{"formula": "NaAgTe", "sg": "P4/nmm", "xc": "PBEsol", "share of the positive part of the expansion at 300 K that modes with a negative Grüneisen parameter cancel, by PBEsol [%]": 0.0}
{"formula": "Gd5Si2Sb2", "sg": "Cmce", "xc": "PBE", "computed band gap [eV]": 0.00}
{"formula": "tetragonal CaY2S2F4", "sg": "I4/mmm, no. 139", "xc": "r²SCAN", "volume [Å³/atom]": 15.3}
{"formula": "cubic intermetallic SmBi3", "sg": "Pm-3m, no. 221", "case": "compare: mixture", "xc": "PBE", "remark": "4f levels left out", "volume in PBE [Å³ per atom]": 30.91, "formation energy in PBE [eV per atom]": -0.411}